Cd3PBrI2 [Pm, no. 6], under uniaxial strain of +1.5% in the [010] direction, other dimensions fixed by HSE06 hybrid DFT -> theoretical Eg 2.1 eV